Fe14CoGe [Cmmm], (111) surface; r²SCAN; surface energy γ: 2.4 J/m²
Mo3Co4ZnGe4(103) surface [I-42m, #121], spin-restricted; r²SCAN+rVV10; surface energy γ: 2.7 J/m²
NiPd2Zn(100) surface [P4/mmm, #123]; r²SCAN; surface energy γ: 1.6 J/m²
BaCu2S2(021) surface [P2_1/c, #14]; r²SCAN; surface energy γ: 0.5 J/m²
MoFe3Al6Si2(106) surface [P4/mmm, #123]; r²SCAN; surface energy γ: 1.9 J/m²
AcAgS2 [R-3m], (01-12) surface; r²SCAN+rVV10; surface energy γ: 0.5 J/m²
MoFe2B4(141) surface [Immm, #71]; r²SCAN; surface energy γ: 2.3 J/m²
HfMn7Co16Si8(100) surface [Fm-3m, #225]; r²SCAN; surface energy γ: 2.6 J/m²